- YPd2ZnGa2(11-20) surface in #164, t_film = 8.5 Å: optPBE-vdW work function 4.40 eV
- Pt2PdGe in Fmmm, neutral Pt vacancy (13-fold site), 32-atom cell: r²SCAN mean outward shift of the defect site's first shell of neighbours -0.073 Å, largest shift of a host atom 0.245 Å
- LaCrCl6 in #225: r²SCAN theoretical band gap 2.21 eV
- BaMg in #123: GGA-PBEsol (remark: doubtful: the k-mesh, or the interpolation on it, may be too coarse) lattice constant a 4.294 Å, lattice constant c 4.256 Å
- Sr4Cu3AgZn2 in #8: r²SCAN bulk modulus 38 GPa
- α′-gallium(III) sulfide in #9, Te on the S site (TeS) (site 2 of 3), 1 out of 18: r²SCAN lattice constant a 11.35 Å, lattice constant b 6.536 Å, lattice constant c 7.064 Å, mean distance from the doped site to its 2 nearest neighbours 2.502 Å, change in volume per atom 2.619 %
- GdPdAl in P-62m, (10-10) surface, 6.2 Å film: r²SCAN (remark: doubtful) density of states within about 0.2 eV of the Fermi level 0.733 states/eV per atom
- ScSb5Se3Te6 in #8: rVV10 mean electron mass 0.33 electron masses